{"compound": "ordered Mg0.25Cd0.75Se0.5Te0.5", "space_group": "P3m1", "system": "arsenic-for-selenium substitution (As_Se) (site 1 of 4), sublattice concentration 1/12", "method": "HSE", "substitution energy E_sub [eV]": 2.31}
{"compound": "Mg2CdZnO4", "space_group": "Pm", "system": "Ga substituting for Cd (site 1 of 2), 1 in 4", "method": "r²SCAN+rVV10", "remark": "doubtful: it includes the strain energy of another functional's geometry", "substitution energy E_sub [eV]": -1.29}
{"compound": "potassium metaniobate", "space_group": "Pm", "system": "lanthanum-for-potassium substitution (La_K), sublattice concentration 1/6", "method": "LDA", "remark": "doubtful: it includes the strain energy of another functional's geometry", "substitution energy E_sub [eV]": -3.72}
{"compound": "Pt2IrBa6", "space_group": "R-3", "system": "copper-for-iridium substitution (Cu_Ir), sublattice concentration 1/4", "method": "SevenNet-0 (machine-learned potential)", "substitution energy E_sub [eV]": 0.19}
{"compound": "ZnSrF4", "space_group": "C2/c", "system": "barium-for-strontium substitution (Ba_Sr), sublattice concentration 1/4", "method": "PBEsol+D3", "remark": "doubtful: it includes the strain energy of another functional's geometry", "substitution energy E_sub [eV]": 0.35}
{"compound": "RhLa2Si3", "space_group": "P6/mmm", "system": "gallium-for-silicon substitution (Ga_Si), sublattice concentration 1/12", "method": "N12", "substitution energy E_sub [eV]": 0.64}
{"compound": "Mo3TaS6Se2", "space_group": "P-6m2", "system": "arsenic-for-sulfur substitution (As_S) (site 3 of 3), sublattice concentration 1/18", "method": "HSE06+D3(BJ)", "remark": "doubtful: it includes the strain energy of another functional's geometry", "substitution energy E_sub [eV]": 2.09}
{"compound": "ordered In0.25Ga0.375Al0.375P", "space_group": "Pm", "system": "cadmium-for-indium substitution (Cd_In) (site 1 of 2), sublattice concentration 1/4", "method": "HSE", "substitution energy E_sub [eV]": 1.38}
{"compound": "ordered Mg0.25Zn0.75Se0.75Te0.25", "space_group": "P3m1", "system": "iodine-for-tellurium substitution (I_Te), sublattice concentration 1/4", "method": "PET-OMat-S (machine-learned potential)", "substitution energy E_sub [eV]": 0.56}
{"compound": "Cu5Au4", "space_group": "I4/mmm", "system": "zinc-for-copper substitution (Zn_Cu) (next to 6 Au and 6 Cu), sublattice concentration 1/15", "method": "WC", "remark": "doubtful: it includes the strain energy of another functional's geometry", "substitution energy E_sub [eV]": -0.57}
{"compound": "NbTiBa2O6", "space_group": "Fm-3m", "system": "lead-for-titanium substitution (Pb_Ti), sublattice concentration 1/4", "method": "r²SCAN", "remark": "doubtful", "substitution energy E_sub [eV]": 6.84}
{"compound": "CdSnPSb", "space_group": "P1", "system": "Bi substituting for Sn, 1 in 10", "method": "TM", "remark": "doubtful: it includes the strain energy of another functional's geometry", "substitution energy E_sub [eV]": 1.11}